DFT results

r2SCAN gives AlPtLa2 in #38 a formation energy from the elements of -0.81 eV atom⁻¹.
mBEEF predicts that AlZnBa2 in #123 has a formation energy from the elements of -0.11 eV atom⁻¹.
MACE-MPA-0 (machine-learned potential) gives Al8HfSc3 in #156 a formation energy from the elements of -0.47 eV atom⁻¹.
LDA gives AlGa3AsSb3 in #25 a formation energy from the elements of -0.20 eV atom⁻¹.